First-principles data

rhombohedral W3CP2 (R32)
functional: DFT-PBE
bulk modulus: 272 GPa

rhombohedral Ta2VC2 (R-3m)
functional: DFT (LDA)
remark: doubtful: it includes the strain energy of another functional's geometry
formation energy: -0.63 eV per atom